{"compound": "beta-Ga2O3", "system": "pair made of interstitial hydrogen and carbon incorporated on the oxygen sublattice, charge 0, spin 1/2, on the O site with 3 Ga at a mean 1.91 Å, about Cs symmetry, nucleus: Ga with 5 O at 1.94 to 2.08 Å and 1 C at 2.09 Å, 2.09 Å from the atom with the most spin, mean of 2 alike", "method": "PBEsol on HSE06 geometries", "remark": "this charge is never the stable one", "⁶⁹Ga quadrupolar coupling constant C_Q [MHz]": -10.3, "net spin within the atom's Voronoi cell [electrons]": 0.050}
{"compound": "hexagonal GaN", "system": "interstitial nitrogen, charge +1, spin 1, about Cs symmetry, nucleus: Ga with 4 N at 1.92 to 1.95 Å, 4.56 Å from the atom with the most spin, mean of 2 alike", "method": "hybrid DFT (HSE06)", "⁶⁹Ga quadrupolar coupling constant C_Q [MHz]": -7.16, "η_Q": 0.24, "net spin within the atom's Voronoi cell [electrons]": 0.003, "N_s↑ − N_s↓ in the atom's PAW sphere [electrons]": 0.001, "p-orbital spin population in the atom's PAW sphere [electrons]": 0.002, "d-projected spin magnetization within the atom's PAW sphere [electrons]": 0.001}
{"compound": "ZnGaInO4", "space_group": "No. 10", "system": "manganese incorporated on the gallium sublattice, Ga and Zn ordered in rows, charge +1, spin 3/2, about Cs symmetry, nucleus: Ga with 4 O at 1.88 to 1.90 Å, 3.15 Å from the atom with the most spin", "method": "DD-PBE0 on HSE06 geometries", "⁶⁹Ga quadrupolar coupling constant C_Q [MHz]": -9.02, "net spin within the atom's Voronoi cell [electrons]": 0.005}